NbHfV2O8 [C222] by DFT (PBEsol) -> mean interatomic distance between vanadium and its 6 nearest neighbouring atoms 1.969 Å
Li2Ga2TaVS8 [C2/m] by DFT (PBEsol) -> mean interatomic distance between vanadium and its 6 nearest neighbouring atoms 2.403 Å, mean interatomic distance between tantalum and its 6 nearest neighbouring atoms 2.448 Å
NbO5V [C2/m] by r2SCAN meta-GGA -> mean interatomic distance between vanadium and its 6 nearest neighbouring atoms 2.051 Å